First-principles data

PBEsol gives HfOsP (P-62m) (r2SCAN structure) a Sharvin conductance per unit area through the (0001) plane of 0.741 ×10¹⁵ S/m², a Sharvin conductance per unit area through the (10-10) plane of 0.293 ×10¹⁵ S/m², a Sharvin conductance per unit area through the (11-20) plane of 0.290 ×10¹⁵ S/m² and a Sharvin conductance per unit area through the (10-11) plane of 0.634 ×10¹⁵ S/m². RPBE//rev-vdW-DF2 gives the reaction Cu(hfac)2* → Cu(hfac)* + hfac* on Al-terminated θ-CuAl2(001) precovered with 3.8 C2H5 per nm² (1.83 nm² cell, hfac: hexafluoroacetylacetonate) (remark: the surface itself rearranges; further bonds break past the saddle) a transition-state energy referenced to the vapor-phase reactant of 1.08 eV and a change in apparent activation energy relative to the clean surface, both measured from the gas phase of 4.07 eV. r2SCAN+rVV10 gives the reaction Si-H + H2O → Si-OH + H2 of one molecule with one Si-H bond in amorphous H12Si108 (a-Si:H, 10 at.% H) (at one 1.49 Å bond picked as typical, with the attacked Si bonded to H at 1.49, H at 1.49, Si at 2.34 and Si at 2.36 Å, and the leaving H to 1 Si) (remark: barely checked against measurements; a learned potential made the glass; some cells of the glass have a lower form; probably about 0.2 eV too low, to judge by coupled cluster on molecules) a transition-state energy relative to the gas-phase molecule and pristine glass of 1.46 eV. PBEsol (partly with r2SCAN force constants) + T-matrix and Boltzmann transport predicts that substitutional molybdenum on the gallium site in 3C-GaP (charge -1, no free-carrier scattering) (remark: the same calculation in r2SCAN missed its lab check on dopants that give free carriers; the defect's scattering is probably a little low; from a small supercell, whose images affect the defect strongly) has a n_defect for a 10% reduction in κ_L at 300 K of 1.8e+19 cm⁻³ and a n_defect for a 50% reduction in κ_L at 300 K of 3e+20 cm⁻³. DD-RSH-CAM gives Pt on Ga's site in beta-Ga2O3 (C2/m) (on the 4i site with 6 O neighbours at a mean 2.00 Å) (remark: a lower state may be missing) an emission linewidth at 300 K for hole capture by the 0 charge state of 0.83 eV. r2SCAN gives substitutional rhenium on the aluminum site in wurtzite AlN (P63mc) (charge 0) (remark: such values missed their lab check, which had only other elements) an Al 2p core-electron binding energy shift ΔCEBE referenced to defect-free bulk (initial-state model, mean of 3 atoms at a distance of 2.8 Å from the defect centre) of 0.02 eV, an Al 2p core-electron binding energy shift ΔCEBE referenced to defect-free bulk (initial-state model, mean of 6 atoms at a distance of 3.2 Å from the defect centre) of -0.02 eV, an Al 2p E_B(defective) − E_B(pristine) in the initial-state picture for an atom 3.4 Å from the defect centre of -0.07 eV and an Al 2p E_B(defective) − E_B(pristine) in the initial-state picture for an atom 4.5 Å from the defect centre of 0.33 eV. PBEsol on r2SCAN+rVV10 geometries gives rutile TiO2 with 1 Dy for Ti and 1 Ta for Ti in 8 formula units (lowest arrangement found, stress-free, space group Cm, the ideal rutile cell's axes a ≤ b) (remark: this method missed its lab check) an optical relative permittivity parallel to a of 6.26, a relative permittivity at optical frequencies for E ∥ b of 6.26 and an ε_∞ (E ∥ c) of 7.27. rev-vdW-DF2//r2SCAN+rVV10 predicts that the reaction Al(Me2amd)* + F* + H(Me2amd)(g) → Al(Me2amd)2* + HF(g) (Me2amd = N,N'-dimethylacetamidinate) at a top Al atom (originally bonded to 2 O and 2 F) on amorphous Al2O3 with 7.2 F/nm² (1.11 nm² cell) (remark: not checked against measurements; crowded by its periodic images; one patch of a glass that a learned potential made; the surface is metastable, as it has a lower form) has a reaction energy of the ligand's uptake of 0.63 eV. harmonic transition-state theory on optB88-vdW//rev-vdW-DF2 predicts that CHNH2* → NH2* + CH* on Al/Sc-terminated Al3Sc(111) (remark: the same calculation in rev-vdW-DF2 missed its lab check on barriers) has a log10 k_fwd (s⁻¹) at 200 °C of 4.0, a log10 k_fwd (s⁻¹) at 300 °C of 5.7, a log10 k_fwd (s⁻¹) at 400 °C of 7.0 and a log₁₀(k_−1/s⁻¹), reverse step, per site with θ = 1 for each reacting adsorbate, T = 300 °C of 0.1. r2SCAN predicts that O-deficient site (V_O) with 2 F added, close to the a-HfO2/a-In2O3 interface (6.5 Å into the amorphous In2O3 from interface 1) (remark: one site in one model; a lower structure may be missing; not checked against measurements) has an E_b relative to 2 free F atoms (positive if bound), E_F at the VBM of a-In2O3 of 7.12 eV, an E_b relative to 2 free F atoms (positive if bound), E_F at midgap of a-In2O3 of 7.89 eV and a binding energy of 2 F relative to free atoms (positive = bound), with the Fermi level at the conduction band minimum of amorphous In2O3 of 9.01 eV. PBEsol predicts that the anatase polymorph of TiO2 with 1 Zn and 1 W incorporated substitutionally at Ti sites for every 8 formula units (lowest arrangement found, stress-free, space group P-42m) (remark: not checked against measurements) has a minimum Γ-point optical phonon wavenumber (24-atom cell, without LO/TO splitting) of 62 cm-1 and a highest Γ-point optical phonon frequency (24-atom cell, without LO-TO splitting) of 842 cm-1. r2SCAN-D4//ωB97X-D3(BJ) gives the gas-phase dissociative ionization e⁻ + BH2(NHMe) → BH(NHMe) + H⁺ + 2 e⁻ (remark: not checked against measurements) a thermochemical threshold at 0 K of 17.90 eV. r2SCAN+rVV10 predicts that wurtzite AlN with Ga on 4.17% of the cation sites and Lu on 4.17% of the cation sites (stress-free, one quasi-random Al44Ga2Lu2N48 cell) has a longitudinal acoustic velocity along c (open circuit) of 10.08 km/s. optB88-vdW//rev-vdW-DF2 gives CH2C adsorbed on Si-terminated MnP-type RhSi(011) (axes b < a < c) (remark: the same calculation in rev-vdW-DF2 missed its lab check) a formation energy w.r.t. CH4(g) + H2(g) of 2.83 eV. scalar-relativistic r2SCAN predicts that a single gas-phase pair of neutral As and W atoms (lowest electronic state found) has an E_HOMO at R = 1.4 Å of -4.18 eV, an E_HOMO at R = 1.5 Å of -4.55 eV, an E_HOMO at R = 1.6 Å of -5.03 eV, an E_HOMO at R = 1.8 Å of -4.90 eV, an E_HOMO at R = 2 Å of -5.00 eV and an E_HOMO at R = 2.2 Å of -5.14 eV. r2SCAN+rVV10 gives Se-site F in free-standing 1T-HfSe2 single layer a stable defect charge q (E_F = midgap) of 1 e. harmonic transition-state theory on optB88-vdW//rev-vdW-DF2 gives the dissociation of adsorbed N2H4 into 2 adsorbed NH2 on Rh(111) with 2.0 preadsorbed CH2CHCH2 per nm² (1.01 nm² cell) (remark: the same calculation in rev-vdW-DF2 missed its lab check on clean surfaces' barriers; any barrier to entering the layer is left out) a base-10 logarithm of the reaction probability per incident gas molecule at 300 °C, if not blocked by the layer of 0.0. PBEsol gives wurtzite AlN carrying Hf on the cation sublattice at 2.08% site occupancy and C on the anion sublattice at 2.08% site occupancy (stress-free, one quasi-random Al47HfCN47 cell, single domain) (remark: not checked against measurements) a stiffness matrix element C11 of 371 GPa, a stiffness matrix element C12 of 140 GPa, a stiffness matrix element C13 of 108 GPa, a stiffness matrix element C33 of 339 GPa and a stiffness matrix element C44 of 111 GPa. ωB97M-V/SMD//B3LYP-D4 predicts that OH⁻-mediated Si–O bond scission in the SiO2 model cluster Si(OH)3-OSi(OH)3 in water (1 further explicit water, etchant at 1 mol/L, associative path) (remark: this method missed its lab check; the change with temperature is unreliable; with so few waters the separated reactants lie too high, so the etchant seems too reactive) has a free energy of activation ΔG_act (80 °C, max. rise from reactants or any prior minimum) of 52.8 kJ mol⁻¹ and a log10(k_Eyring/s⁻¹) per bond at 80 °C with 1 mol/L etchant of 5.1. ωB97M(2) with measured sublimation enthalpies and rev-vdW-DF2's formation energy of the solid predicts that the reaction of gaseous TiBr4 with 7/6 Al(CH3)3(g) to give solid TiAl, 1/6 AlBr3(g) and 7/2 CH3Br(g) (remark: the same calculation in ωB97M-V missed its lab check) has a reaction enthalpy at 298 K of 3.80 eV. r2SCAN + Kubo-Greenwood on PBEsol geometries gives a random distribution of Mo on the Si sublattice of Mo3Si (Pm-3n) (6.2 per 100 lattice sites, or 25% of the Si sites, atoms at rest, averaged over directions) (remark: not checked against measurements) a residual (zero-temperature) resistivity of 71.4 micro-ohm cm and a residual resistivity per unit defect concentration of 11 μΩ cm per % of sites. r2SCAN+rVV10 predicts that the V_S vacancy in freestanding 1L-WS2 (2H phase) at biaxial strain ε = +2% (tensile) has a stable defect charge q (E_F = midgap) of 0.00 e. rev-vdW-DF2 predicts that an ordered monolayer of the sulfonic acid C12H26O3S (R-SO3H → RSO3* + H*, R = dodecyl, H* on a surface anion) on bare monoclinic WO3(001) (3.69 molecules per nm², 2 per cell) (remark: this kind of calculation missed its lab check; such changes were mostly too negative; protons moved, so the layer isn't quite the equation's product) has a WF shift vs. uncoated substrate (flat-band vacuum-level step) of -0.71 eV. r2SCAN on r2SCAN+rVV10 geometries gives a freestanding (001)-oriented HfO2 thin film 6 cation layers thick, cut from the ferroelectric orthorhombic Pca2_1 phase (polar axis c, 1×2 cell, with 2 × (OH⁻ added on the positive face and H⁺ added on the negative face), doped with 2 Al for Hf and 1 O vacancy per 52 Å² cell, dopants in the middle layers) (remark: not checked against measurements; the doped film is only metastable) an Al solution energy referenced to α-Al2O3 and m-HfO2 of 0.963 eV per Al.